Zr2CoSn2 (No. 12) was studied in r²SCAN (remark: metallic, and in good metals electrons carry most of the heat), where its B/G ratio equals 1.96, its longitudinal speed of sound equals 4.92 km/s, its shear wave velocity equals 2.71 km/s, its mean sound velocity vm equals 3.02 km/s, its Debye characteristic temperature equals 330 K and its minimum phonon thermal conductivity equals 0.78 W m⁻¹ K⁻¹.

Within r²SCAN, Ca2Ga (P-62m) (remark: metallic, and in good metals electrons carry most of the heat) is found to have a B/G ratio of 1.85, a longitudinal speed of sound of 4.42 km/s, a shear wave velocity of 2.48 km/s, a mean sound velocity vm of 2.76 km/s, a Debye characteristic temperature of 265 K and a minimum phonon thermal conductivity of 0.54 W m⁻¹ K⁻¹.

Y5Sb4S (I4/m) was studied in r2SCAN+rVV10 (remark: metallic, and in good metals electrons carry most of the heat), where its B/G ratio equals 1.58, its longitudinal speed of sound equals 4.75 km/s, its shear wave velocity equals 2.78 km/s, its mean sound velocity vm equals 3.09 km/s, its Debye characteristic temperature equals 303 K and its minimum phonon thermal conductivity equals 0.63 W m⁻¹ K⁻¹.

BaYAu (No. 129) was studied in r²SCAN (remark: metallic, and in good metals electrons carry most of the heat), where its B/G ratio equals 3.76, its longitudinal speed of sound equals 2.63 km/s, its shear wave velocity equals 1.16 km/s, its mean sound velocity vm equals 1.31 km/s, its Debye characteristic temperature equals 121 K and its minimum phonon thermal conductivity equals 0.26 W m⁻¹ K⁻¹.

Nb4Rh5As5 (I-4) was studied in r²SCAN, where its B/G ratio equals 2.98, its longitudinal speed of sound equals 5.37 km/s, its shear wave velocity equals 2.59 km/s, its mean sound velocity vm equals 2.91 km/s, its Debye characteristic temperature equals 328 K and its minimum phonon thermal conductivity equals 0.84 W m⁻¹ K⁻¹.

Within r2SCAN+rVV10, Eu3InP3 (Pnma) is found to have a B/G ratio of 1.74, a longitudinal speed of sound of 3.75 km/s, a shear wave velocity of 2.14 km/s, a mean sound velocity vm of 2.38 km/s, a Debye characteristic temperature of 241 K and a minimum phonon thermal conductivity of 0.52 W m⁻¹ K⁻¹.

Within r²SCAN, Ti4Mn3Rh (Pmmm) (remark: metallic, and in good metals electrons carry most of the heat) is found to have a B/G ratio of 1.85, a longitudinal speed of sound of 5.66 km/s, a shear wave velocity of 3.17 km/s, a mean sound velocity vm of 3.53 km/s, a Debye characteristic temperature of 439 K and a minimum phonon thermal conductivity of 1.2 W m⁻¹ K⁻¹.

FeCu3 (No. 123) was studied in r²SCAN (remark: metallic, and in good metals electrons carry most of the heat), where its B/G ratio equals 2.53, its longitudinal speed of sound equals 5.29 km/s, its shear wave velocity equals 2.69 km/s, its mean sound velocity vm equals 3.02 km/s, its Debye characteristic temperature equals 396 K and its minimum phonon thermal conductivity equals 1.2 W m⁻¹ K⁻¹.

Sr2MgNi4Ge3 (No. 115) was studied in r²SCAN (remark: metallic, and in good metals electrons carry most of the heat), where its B/G ratio equals 2.57, its longitudinal speed of sound equals 4.68 km/s, its shear wave velocity equals 2.37 km/s, its mean sound velocity vm equals 2.66 km/s, its Debye characteristic temperature equals 303 K and its minimum phonon thermal conductivity equals 0.77 W m⁻¹ K⁻¹.

Nb2V3Ge (No. 194) was studied in r²SCAN (remark: metallic, and in good metals electrons carry most of the heat), where its B/G ratio equals 2.75, its longitudinal speed of sound equals 6.12 km/s, its shear wave velocity equals 3.03 km/s, its mean sound velocity vm equals 3.40 km/s, its Debye characteristic temperature equals 410 K and its minimum phonon thermal conductivity equals 1.1 W m⁻¹ K⁻¹.

α-InCl (No. 198) was studied in r2SCAN+rVV10, where its B/G ratio equals 3.45, its longitudinal speed of sound equals 2.52 km/s, its shear wave velocity equals 1.15 km/s, its mean sound velocity vm equals 1.30 km/s, its Debye characteristic temperature equals 127 K and its minimum phonon thermal conductivity equals 0.29 W m⁻¹ K⁻¹.

Within r2SCAN+rVV10, La2CoZnBi (No. 123) (remark: metallic, and in good metals electrons carry most of the heat) is found to have a B/G ratio of 1.90, a longitudinal speed of sound of 3.76 km/s, a shear wave velocity of 2.09 km/s, a mean sound velocity vm of 2.32 km/s, a Debye characteristic temperature of 235 K and a minimum phonon thermal conductivity of 0.51 W m⁻¹ K⁻¹.